Computed values

SiO2(101) (α-cristobalite, single SiOH: 4.9 nm⁻²), Si atom (in a molecule with no bond to the surface; bonded to N and 3 C) of intact adsorbed SiMe3(NEt2), θ = 0.61 nm⁻²
functional: r2SCAN ΔSCF on r2SCAN+rVV10 geometries
remark: not checked against measurements
core-level Si 2p3/2 binding-energy shift (relative to Si bonded to N and 3 C in gaseous SiMe3(NEt2)): 0.19 eV
initial-state part of the Si 2p3/2 shift (relative to Si bonded to N and 3 C in gaseous SiMe3(NEt2)): 0.82 eV
final-state (screening) part of the Si 2p3/2 shift (relative to Si bonded to N and 3 C in gaseous SiMe3(NEt2)): -0.63 eV

pristine (-111) facet of m-HfO2, Si atom (in C6H16NSi; bonded to 2 H and N, and to O of the surface) of reacted SiH3(NiPr2) (split into C6H16NSi (on O) and H (on Hf)), θ = 0.76 nm⁻²
functional: PBEsol ΔSCF on r2SCAN+rVV10 geometries
remark: not checked against measurements; other products may be lower
Si 2p3/2 core-level shift (CLS) referenced to Si coordinated by 3 H and N in gas-phase SiH3(NiPr2): 0.13 eV

hydroxyl-terminated alpha-Al2O3(1-102) with 4.1 terminal and 4.1 bridging OH groups per square nanometer, Si atom (in C3H9Si; bonded to 3 C, and to O of the surface) of the adsorbed product of the step O-H* + SiMe3(NMe2) → O-SiMe3* + HNMe2, θ = 0.82 nm⁻²
functional: r2SCAN ΔSCF on r2SCAN+rVV10 geometries
remark: not checked against measurements; the product may have lower forms
Si 2p3/2 XPS chemical shift vs. Si bonded to N and 3 C in gas-phase DMATMS: -0.72 eV
initial-state part of the Si 2p3/2 shift (relative to Si bonded to N and 3 C in gaseous SiMe3(NMe2)): -0.06 eV
final-state (screening) part of the Si 2p3/2 shift (relative to Si bonded to N and 3 C in gaseous SiMe3(NMe2)): -0.66 eV

pristine Rh(111), Si atom (in H3NSi3; bonded to H and N, and to 3 Rh of the surface; one of 3 alike) of reacted trisilylamine (split into H3NSi3 (on Rh) and 6 × H (on Rh)), θ = 1.01 nm⁻²
functional: PBEsol ΔSCF on r2SCAN+rVV10 geometries
remark: not checked against measurements; other products may be lower
ΔEB(Si 2p3/2) relative to Si bound to 3 H and N in gaseous SiH3(NSi2H6), after adding the work function Φ of the adsorbate-free surface: -2.08 eV